{"compound": "RaAu", "space_group": "Cmcm", "method": "r²SCAN", "magnetic moment [μB/atom]": 0.00}